| Formula | Symmetry | Case | Functional | Result | observed |
|---|---|---|---|---|---|
| Hf3V2Se9Te | P3m1 | Nb(V) (next to 6 Se), 1 in 6 | r2SCAN+D3(BJ) | D(E) averaged from about 0.4 eV below to about 0.4 eV above E_F 0.294 states/eV per atom; spin polarization near E_F 72.34 %; cell spin magnetic moment 6.515 μB; largest local magnetic moment (spin contribution) 1.720 μB | - |
| Cs2KRhF6 | Fm-3m | - | HSE06 | a-axis length 9.138 Å; density 4.543 g cm⁻³; ⟨d_NN⟩ 2.295 Å; minimum distance between any two atoms 1.983 Å | a = 9.049 Å (elpasolite, powder), density = 4.59 g/cm³ (elpasolite, powder) |